Simulation summary

Q: What does r²SCAN + transition-state theory give for H interstitial in 3:2:1 (In:Ga:Zn) amorphous In-Ga-Zn oxide (174-atom sample no. 7) (remark: a learned potential made the glass; not checked against measurements)?
A: The isotope ratio of diffusion coefficients DH/DD at T = 100 °C is 1.4, the isotope ratio of diffusion coefficients DH/DD at T = 200 °C is 1.4, the isotope ratio of diffusion coefficients DH/DD at T = 300 °C is 1.4 and the isotope ratio of diffusion coefficients DH/DD at T = 400 °C is 1.4.